Simulation summary

r2SCAN+rVV10 predicts that PdHgRbBr5 in C2/c, #15 has a closest Pd–Br contact distance of 2.45 Å, a closest Hg–Br contact distance of 2.56 Å and a closest Rb–Br contact distance of 3.44 Å.
r2SCAN gives PdZrAs2 in P4/nmm, #129 a zirconium electric field gradient (Vzz) of -1.36 ×10²¹ V/m², an asymmetry parameter η of the Zr EFG tensor of 0.00, a modulus of the zirconium nuclear quadrupole coupling e²Qq/h of 5.79 MHz and a highest Zr NQR frequency of 1.74 MHz.